Simulation summary

compound & space group & case & method & WF [eV] \\
\hline
tungsten diarsenide (WAs2) & C2/m & (10-1) slab & r²SCAN & 5.1 \\
titanium trialuminide (TiAl3) & I4/mmm & (114) slab & r²SCAN & 4.3 \\
Pd3Ge & Pnma & (031) surface & r²SCAN & 4.8 \\
TiZnGa2 & P42/mmc & (111) slab & r²SCAN & 4.3 \\
LaNi2Zn3 & Pnma & (001) slab, without spin polarization & r²SCAN & 3.0 \\
ScNb4Ge3 & I4/mcm & (111) slab & r²SCAN & 4.0 \\
Ta6Nb3Tl3N4 & P63/mcm & (0001) slab & GGA-PBEsol & 4.0 \\
PdRuIr2Te8 & P21/m & (30-1) slab & r2SCAN+rVV10 & 5.1 \\
Ti6TaRu7 & R-3 & (11-20) slab & r²SCAN & 3.9 \\
La2Os & Pnma & (110) slab & r²SCAN & 2.7 \\
Er2RhAs2 & P63/mmc & (10-12) surface & r2SCAN+rVV10 & 3.4 \\
Zr7Ge2C6 & P63/mmc & (0001) slab & r²SCAN & 5.1 \\